Computed values

HSE06 on r2SCAN geometries predicts that an O atom (bonded to 1 In and 3 Zn; 2.98 Å from the defect) at an O vacancy holding one H (charge +1; as H on metal; the missing O was bonded to 2 In and 2 Zn; nearest metals Zn at 2.2 Å, In at 2.2 Å, Zn at 2.6 Å, Zn at 2.6 Å and In at 2.7 Å) in amorphous In-Ga-Zn oxide (In:Ga:Zn = 5:1:6) (remark: such values missed their lab check; a learned potential made the glass) has a ¹⁷O C_Q of -1.55 MHz.
HSE06 band edges on the r2SCAN+rVV10 line-up predicts that a ferroelectric o-phase (Pca21) HfO2 (111) layer between two grounded N-terminated WN (0001) contacts (monodomain ferroelectric 6 cation layers thick, NiAs-phase WN strained to be commensurate with it, sharp interfaces, zero of polarization at cubic fluorite) (remark: this method missed its lab check; the electrode is strained by up to 5.0%; an electrode reconstructed) has a φ_Bn at the interface where P points from the electrode into the film of 2.50 eV, a Schottky barrier for electrons Φ_Bn (P toward the contact) of 3.36 eV, an E_F − E_V at the interface that the polarisation points away from of 3.61 eV and a p-type Schottky barrier with polarisation pointing towards the interface of 2.75 eV.
DD-PBE0 + transition-state theory with r2SCAN prefactors gives an O vacancy occupied by a single H atom in amorphous In-Ga-Zn-O (In:Ga:Zn = 1:1:4) (mean across sites) (remark: a learned potential made the glass; not checked against measurements; in r2SCAN it would probably ionise first at some sites) a log10 of the rate in Hz at 100 °C for the lowest-barrier hop that takes H off a metal and into a hydroxyl, charge +1 of -4.3, a log10 of the rate in Hz at 250 °C for the lowest-barrier hop that takes H off a metal and into a hydroxyl, charge +1 of 0.7 and a log10 of the rate in Hz at 400 °C for the lowest-barrier hop that takes H off a metal and into a hydroxyl, charge +1 of 3.5.
PBE0-D3(BJ)//ωB97X-D3(BJ) gives the gas-phase ion-pair dissociation e⁻ + SiBr2 → SiBr⁺ + Br⁻ + e⁻ (remark: not checked against measurements) a minimum energy thermochemically required for the reaction at 0 K of 7.82 eV.
HSE06 on r2SCAN geometries gives a Zn atom (bonded to 4 O; 2.51 Å from the defect) at interstitial H (charge -1; as a hydroxyl; nearest metals Zn at 2.5 Å, Zn at 2.6 Å, In at 2.7 Å, In at 2.9 Å and Zn at 2.9 Å) in amorphous oxide with a metal composition of In:Ga:Zn = 2:1:3 (remark: such values missed their lab check; a learned potential made the glass; it may ionize in a larger cell; metals trap two of the electrons, and in HSE06 such forms are almost never as stable as charge +1) a zinc-67 quadrupolar coupling C_Q of 39.2 MHz.
LDA gives Ca-doped SrTiO3 perovskite (4 Ca replacing Sr per 8 f.u.) (one special quasirandom structure, (001) film biaxially strained by 0%, Pm phase, pseudocubic a ≤ b) (remark: the same calculation in r2SCAN+rVV10 missed its lab check; the perovskite cell's tilts and polarity may come from its cation order; for one orientation of the dopants; the cell is polar, so this may be a frozen ferroelectric's response; r2SCAN+rVV10 missed a lab check of how strain shifts anatase's soft mode; omits the quantum motion that keeps real SrTiO3 non-polar) a soft-mode frequency along the a axis of 63 1/cm, a frequency of the soft mode polarized along b of 37 1/cm, a soft-mode frequency along the c axis of 104 1/cm, a fractional soft-mode contribution to ε_ion along a of 0.16, a soft-mode share of the b-axis lattice permittivity of 0.72 and a fractional soft-mode contribution to ε_ion along c of 0.35.
HSE06 gives monoclinic (P21/c) Hf0.5Zr0.5O2 with Si on 6.25% of the cation sites and uncompensated vacancies on 3.12% of the O sites (stress-free, one quasi-random Hf15Zr15Si2O62 cell) (remark: not checked against measurements) a smallest of the three pseudocubic lattice parameters of 5.116 Å, an intermediate pseudocubic lattice constant of 5.127 Å and a long-axis lattice parameter of the pseudocubic cell of 5.339 Å.
r2SCAN gives the coherent twin boundary on (111) in aluminum (Al) in Fm-3m, No. 225 (2% biaxial tensile strain in the plane) (remark: not checked against measurements) a fault energy per unit area of 69.8 mJ/m².
scalar-relativistic r2SCAN gives a neutral K atom interacting with a neutral As atom in vacuum (lowest state found, E_int/V_nn, with V_nn the nuclear repulsion energy) (remark: not checked against measurements) a screening function at an interatomic distance of 1.8 Å of 0.000949, a screening function at an interatomic distance of 2 Å of 0.000527, a screening function at an interatomic distance of 2.2 Å of 0.000197, a screening function at an interatomic distance of 2.4 Å of -7.06e-05 and a screening function at an interatomic distance of 2.6 Å of -0.000227.
transition-state theory with Eckart tunneling on r2SCAN-D4//ωB97X-D3(BJ) predicts that WOF4 + Al(CH3)3 → WO(CH3)F3 + Al(CH3)2F (gas-phase ligand exchange) (remark: not checked against measurements; overstated, as the saddle lies below the reactants) has a log₁₀ of the second-order rate constant (cm³ molecule⁻¹ s⁻¹) in the infinite-pressure limit at 100 °C of -10.2, a log₁₀ of the second-order rate constant (cm³ molecule⁻¹ s⁻¹) in the infinite-pressure limit at 200 °C of -11.1, a log₁₀ of the second-order rate constant (cm³ molecule⁻¹ s⁻¹) in the infinite-pressure limit at 300 °C of -11.8 and a log₁₀ of the second-order rate constant (cm³ molecule⁻¹ s⁻¹) in the infinite-pressure limit at 400 °C of -12.2.
B2GP-PLYP-D3(BJ)//ωB97X-D3(BJ) gives the gas-phase ion-pair formation e⁻ + Mo(MeCp)(CO) → Mo(MeCp)⁻ + CO⁺ + e⁻ (remark: not checked against measurements; a ground state's spin is unsure; spin-contaminated) a minimum energy thermochemically required for the reaction at 0 K of 15.71 eV.
r2SCAN-D4//ωB97X-D3(BJ) gives gaseous ZnEt(OMe) (name: ethyl(methoxo)zinc) (remark: not checked against measurements; the ion is at best metastable) an AEA of 0.00 eV and a VDE of the anion of 0.82 eV.
r2SCAN ΔSCF on r2SCAN+rVV10 geometries gives a C atom (in CH3; bonded to 3 H, and to 3 Ru of the surface) of the adsorbed product of the step NMe2* → NMe* + CH3* (earlier: NMe2 is adsorbed alone) on Ru(0001) (clean surface) (coverage 0.99 × 10¹⁴ cm⁻²) (remark: its lab check passed, but had no case like this; the product may have lower forms) a binding energy of the C 1s photoemission line (zero at the Fermi level, calibrated using one measured line) of 284.16 eV.
r2SCAN+rVV10//rev-vdW-DF2 predicts that the CH2CCHCCH2 + O → CH2CCHCCH + OH reaction with all species adsorbed on Mo(111) (remark: not checked against measurements) has an energy change of the surface reaction, each species adsorbed on its own of 0.15 eV.
RPBE on rescaled PBEsol geometries gives a free-standing 1 nm thick (111) film of cobalt (Co) in Fm-3m, No. 225 (5 monolayers) (remark: a lower magnetic state may have been missed) a highest atom-resolved magnetic moment of 1.78 Bohr magnetons, a minimum local magnetic moment (negative if antiparallel to the largest) of 1.71 Bohr magnetons and a summed site magnetic moments Σm_i per 5-atom cell of 8.71 Bohr magnetons.
r2SCAN+rVV10 predicts that the polar Pca2₁ phase of HfO2 with 12.5 cat.% Pr and compensating vacancies on 3.12% of O sites (unstressed, one Hf28Pr4O62 special quasi-random structure, single-domain, long axis labelled 1, positive 3 along the polarization relative to the fluorite parent phase) (remark: not checked against measurements; the polar phase is strongly distorted) has a d33 of -0.8 pm/V, a d31 of 0.0 pm/V, a d32 of -1.2 pm/V, a d15 of 3.6 pm/V, a d24 of 8.1 pm/V and a d33,f of a substrate-clamped film along the c axis of -1.22 pm/V.
a collision-limit estimate on ωB97M-V//PBE0-D3(BJ) predicts that the gas-phase reaction Ir(hfac)(C2H4)2 → Ir(C2H4)2 + hfac (hfac: hexafluoroacetylacetonato) (remark: not checked against measurements) has an upper limit of log10 k∞ (k∞ in s⁻¹) at 200 °C of -20.7, an upper limit of log10 k∞ (k∞ in s⁻¹) at 300 °C of -13.3 and an upper limit of log10 k∞ (k∞ in s⁻¹) at 400 °C of -8.1.
HSE06 (relaxed in HSE06) gives an interstitial N2 molecule in a-GaZnO with Ga:Zn = 2:1 (adjacent to a void, where the charge 0 state is an N2 molecule with no metal bound to either N, Fermi energy at the conduction band edge, relative to gaseous N2) (remark: a learned potential made the glass; not checked against measurements; without dispersion; one site in one model) an energy required to form the defect in charge state 0 of 0.33 eV.
LDA gives Sc/Mo co-substituted Pca2₁ ZrO2 (Sc on 6.25% of cation sites, Mo on 3.12% of cation sites) (unstressed, one Zr29Sc2MoO64 special quasi-random structure, single-domain, long axis labelled 1, positive 3 along the polarization relative to the fluorite parent phase) (remark: not checked against measurements) a d33 of -3.6 pm/V, a d31 of -1.8 pm/V, a d32 of -2.9 pm/V, a d15 of -2.7 pm/V, a d24 of 9.4 pm/V and a d33,f of a substrate-clamped film along the c axis of -5.18 pm/V.
transition-state theory on HSE06-D3(BJ)//r2SCAN+rVV10 predicts that the reaction H* + H* → H2(g) (recombinative desorption) at two top atoms that surface each other across a trough (Ge-H and Sn-H) on hydrogen-terminated Ge(110) surface (periodic surface cell, 1.36 nm²) (remark: r2SCAN+rVV10 missed its lab check on barriers) has a log10(k/s⁻¹) at 300 °C of 2.0, a log10(k/s⁻¹) at 400 °C of 3.9 and a log10(k/s⁻¹) at 500 °C of 5.3.
LAK on r2SCAN geometries gives a Zn atom (bonded to 6 O; 3.42 Å from the defect) at interstitial H (charge +1; as a hydroxyl; nearest metals Zn at 2.5 Å, In at 2.7 Å, Ga at 2.8 Å, Ga at 3.0 Å and In at 3.1 Å) in amorphous oxide with a metal composition of In:Ga:Zn = 3:1:2 (remark: such values missed their lab check; a learned potential made the glass; the structure isn't a minimum in HSE06) a zinc-67 quadrupolar coupling C_Q of 16.1 MHz.
r2SCAN with semicore states predicts that a Ga atom (bonded to 5 O at 1.86 to 2.06 Å) (the higher in coupling of 2 such) in a-In-Ga-O (cation ratio In:Ga = 1:2) (defect-free, melt-quenched sample 1) (remark: such values missed their lab check; a learned potential made the glass) has a ⁷¹Ga quadrupolar coupling constant C_Q of -17.7 MHz.
B2GP-PLYP-D3(BJ)//ωB97X-D3(BJ) gives the gas-phase dissociative electron attachment e⁻ + ZnMe2(NCMe) → ZnMe(NCMe) + CH3⁻ (NCMe: acetonitrile) (remark: not checked against measurements) a minimum energy thermochemically required for the reaction at 0 K of 3.14 eV.
HSE06-D3(BJ)//r2SCAN+rVV10 gives the reaction [C4H7O2]* + MoO2Cl2 → Cl* + [C4H7O2]MoO2Cl at a full inhibitor layer of butanoic acid (bound by nPrCOOH + NH2* → C4H7O2* + NH3; 4.3 per nm²) on amorphous Si3N4 with 4.3 NH2 and 4.3 NH per 100 Å² of surface (simulation cell cross-section 1.16 nm²) (remark: not checked against measurements; a higher saddle may lie on the way; from a constrained structure, not a true saddle; its edge-sharing tetrahedra may be unusually reactive; one patch of a glass that a learned potential made; other bonds change too; the slab has a lower form; the true top may be higher) an E_TS − E(separated reactants) of 2.26 eV and a ΔE‡ (from the adsorbed state) of 3.39 eV.
rev-vdW-DF2 gives the elementary step C2H6* → C2H5* + H* on the N-terminated (10-11) surface of ε-phase TaN (remark: not checked against measurements) an energy change of the surface reaction, each species adsorbed on its own of -0.99 eV.
RPBE at r2SCAN's lattice predicts that the magnesium–hydrogen complex (Mg(Hf)–H(i)) in ordered Hf0.5Zr0.5O2 in Pc, No. 7 (orthorhombic (polar), alternately stacked (001) planes of Hf and Zr, defect charge -1, C1 point symmetry) has a H–O bond length at the defect of 0.976 Å and a H···A distance (A = nearest acceptor faced by the defect H, here O) of 2.101 Å.
one-shot HSE06 on r2SCAN+rVV10 orbitals and geometries gives a free-standing (110) film of 8 cation layers cut from polar orthorhombic (Pca21) HfO2 (polar axis c, at +1.5% biaxial strain, bare) (remark: not checked against measurements) a surface energy σ (mean of both faces, relative to the equally strained crystal) of 1.59 J m⁻², a ΔE vs. unstrained bulk m-phase (P21/c) of 556.5 meV per cation and a bulk energy change from the unstrained monoclinic (P21/c) phase to the parent crystal at the slab's strain of 89.0 meV per cation.
r2SCAN-D4//PBE0-D3(BJ) gives the gas-phase reaction Si(nPr)Cl3 + H2O → Si(nPr)Cl2(OH) + HCl (remark: not checked against measurements; the barrier from the reactants' complex may be much higher) a single-step enthalpy of the transition state relative to separated reactants at 298 K of 66.4 kJ/mol.
r2SCAN+rVV10 gives the reaction Si-O + H2O → Si-OH + H-O of one molecule with one Si-O bond in carbon-doped oxide (SiCOH) with one CH3 per Si (amorphous Si22C22O33H66 model) (one representative Si–O–Si bridge (angle 168°, bond to be broken 1.62 Å), attacked Si linked to 3 O and 1 C, leaving O to 2 Si, molecule alongside but not yet reacted) (remark: the glass is a bond-switching model) a d(Si–O) between the attacked and leaving atoms of 1.62 Å, an interatomic distance from the attacked Si center to the O of the reacting molecule of 3.25 Å, a separation between the incoming molecule's O and the transferred H of 0.97 Å and a distance between the leaving-group oxygen and the transferring hydrogen of 2.93 Å.
binary-encounter-Bethe (BEB) theory on Hartree-Fock orbitals with an ωB97M-V threshold gives gaseous Rh(Me-amd) (name: (N,N'-dimethylacetamidinato)rhodium) (remark: not checked against measurements; Hartree-Fock's electronic state may differ from DFT's; a ground state's spin is unsure) a maximum total electron ionization cross section σ_max of 21.1 Å² and an E(σ_max) for electron-impact ionization of 76 eV.
ωB97M-V//ωB97X-D3(BJ) gives gaseous GeI (name: iodogermylidyne radical) a ΔE_relax (cation, neutral geometry → cation geometry) of -0.08 eV and an energy of the optimised anion relative to the vertically formed anion of -0.19 eV.
r2SCAN with a full core hole gives an O atom (neighbours Ga at 1.83 Å (which has 4 O), Ga at 1.83 Å (5 O), Zn at 1.89 Å (4 O)) in amorphous oxide with a metal composition of In:Ga:Zn = 1:3:2 (sample 4, generated by quenching, no defect introduced, smeared by 1 eV, energy axis anchored to the peak position measured for ZnO) (remark: not checked against measurements; a learned potential made the glass) a σ_peak (O K-edge absorption, 1st of 2 peaks) of 1.45 Mb and a σ_peak (O K-edge, 2nd of 2 peaks) of 0.68 Mb.